Computed values

crystal	space group	method	result
CrO(PO₄)	Cc, #9	r2SCAN+U	mean Cr spin magnetic moment including the spin polarization it induces 1 Bohr magnetons
PdPt₃In₄	R3, #146	r²SCAN	minimum platinum–indium bond distance d_min 2.75 Å; minimum palladium–indium bond distance d_min 2.76 Å